Simulation summary

[GGA-PBEsol] KPd2O3 (space group R-3m, #166), point defect Ba_{K}, substituted fraction x = 1/8: net spin magnetisation per cell = 1 Bohr magnetons, maximum spin magnetic moment on a single atom = 0.200 Bohr magnetons
[GGA-PBE] ordered Li9Si1.5Ge2.5 (space group P3m1, #156): mass per unit volume = 2.351 g/cc, average nearest-neighbor distance = 2.572 Å, length of lattice vector a = 4.446 Å, c-axis length = 23.62 Å, average bond length from Ge to its 11 closest atoms = 2.785 Å, average bond length from Si to its 11 closest atoms = 2.781 Å
[GGA-PBEsol] Si2CGe (space group R3m, #160), (11-20) surface plane, t_film = 5.0 Å: work function = 4.9 eV
[GGA-PBEsol] hexagonal diamond Si (space group P63/mmc), N substituting for Si, under -1.5% of biaxial strain in the (0001) plane, 2.78% N: length of lattice vector a = 3.769 Å, c-axis length = 6.256 Å, average distance from the dopant site to its 4 nearest neighbors = 1.990 Å, relative change in volume per atom = -1.828 %
[GGA-PBE] KInS2 (space group R-3m, #166), neutral point defect F_{i}, supercell of 28 atoms: maximum host-atom displacement = 0.355 Å
[HSE06@PBE] diantimony triselenide (Sb2Se3) (space group Pnma, #62), sheet, 1 ML: electron affinity = 4.1 eV [measured: Sb2Se3 (Pnma): electron affinity = 4.15 eV]
[GGA-PBE] CuRh (space group P4/mmm, #123): alloy formation energy referenced to the Fm-3m phases of rhodium and copper = 149.2 meV atom⁻¹, directionally averaged bare plasma frequency = 6.789 eV, ωp (basal plane) = 7.232 eV, ωp ∥ c = 5.802 eV, direction-averaged ρλ = 4.440 10⁻¹⁶ Ω m², in-plane ρλ product = 4.025 10⁻¹⁶ Ω m²
[LDA+SOC] ordered Hf0.25Ti0.75Si (space group Pm, #6): density of states within about 0.4 eV of the Fermi energy = 0.398 states/eV per atom
[GGA-PBE] indium monochloride (InCl) (space group Cmcm, #63), (001) surface plane, t_film = 6.8 Å: ionisation energy = 5.4 eV
[PBE+D3(BJ)] Fe2AsCl (space group P4mm), sheet, 3 layers: density of states within about 0.2 eV of the Fermi energy = 0.457 states/eV per atom, spin polarisation in the vicinity of the Fermi level = 35.08 %, maximum spin magnetic moment on a single atom = 2.343 Bohr magnetons
[GGA-PBEsol] HgZnSeTe (space group P3m1, #156): average volume per atom = 28 Å3/atom
[GGA-PBE] Co3Cu (space group C2/m): net magnetization = 1.2 μ_B/atom
[PBE+D3(BJ)] Ba3Al2Si2 (space group Immm), (100) surface, 10.6 Å film: work function = 3.0 eV
[GW (G₀W₀@PBE)] beta-zinc pyrovanadate (space group C2/m, #12): calculated band gap = 3.6 eV
[GGA-PBE] orthorhombic BaF2 (space group Pnma), (001) surface, 4.0 Å film: ionisation energy = 7.7 eV
[PET-MAD-S 1.6 (machine-learned potential)] WMoC (space group P2_1/c, #14): average volume per atom = 12 Å3/atom
[HSE03] In2SeS, neutral S-on-Se antisite in a sheet, 36-atom cell: calculated maximum gap around the Fermi energy = 2.426 eV, calculated HOMO-LUMO gap = 2.426 eV
[GGA-PBE] MoSi2-type Ti2Zn (space group I4/mmm, #139), (110) surface plane, t_film = 10.6 Å: work function = 4.2 eV
[PBEsol+D3] Sr2CuO4 (space group I4/mmm, #139): calculated band gap = 0.0 eV
[HSE06] CsGaS2-mC16, (001) surface plane, t_film = 8.3 Å: calculated Eg (direct) = 3.615 eV
[r²SCAN+rVV10] diarsenic triselenide (As2Se3) (space group C2/m, #12), sheet, 2-layer slab: ionisation energy = 5.3 eV
[rev-vdW-DF2] titanium(III) nitride (TiN), (001) surface plane, t_film = 6.4 Å: work function = 3.2 eV [measured: TiN (Fm-3m): work function = 3.74 eV (approximate value)]
[GGA-PBEsol] Ru2Rh (space group Cmcm, #63), (001) surface plane, t_film = 4.3 Å: work function = 5.2 eV
[PET-OMAD-S (machine-learned potential)] Lu3Pt3InSn2 (space group Amm2, #38): bulk modulus B = 114 GPa
[RPBE] MoGeSi (space group Cmmm, #65), (100) surface plane, t_film = 9.3 Å: work function = 4.1 eV
[HSE03] wurtzite Si0.5Ge0.5: calculated band gap = 0.8 eV [measured: Si0.5Ge0.5 (alloy, amorphous): optical gap = 1.43 eV (film, hydrogenated a-Si,Ge:H, about 50 at.% Ge, magnetron sputtered, Tauc plot)]
[r²SCAN] Ag4SO (space group P-43m): calculated maximum gap around the Fermi energy = 1.066 eV, calculated HOMO-LUMO gap = 1.066 eV
[MACE-MPA-0 (machine-learned potential)] CuAgO (space group Cmme, #67): average volume per atom = 16 Å3/atom
[vdW-DF-C09] Ni2Cu5 (space group C2/m, #12), (100) surface plane, t_film = 12.4 Å: surface energy γ = 2.6 J m⁻²
[r²SCAN] B2 PdCu, (110) surface plane, t_film = 6.4 Å: work function = 5.0 eV
[MACE-MPA-0 (machine-learned potential)] Si5C3Ge2 (space group I-4m2, #119) (remark: doubtful: it relaxed to a cell whose proportions differ from the given one's by over 8%): elastic stiffness coefficient c44 = 60.37 GPa, Poisson's ratio (Voigt–Reuss–Hill average) = 0.314, Vickers hardness HV from an empirical formula = 8.446 GPa
[r²SCAN] Ni2AuAg (space group C2/m), (010) surface, 8.3 Å film (remark: doubtful: it includes the strain energy of another functional's geometry): surface energy γ = 1.3 J m⁻²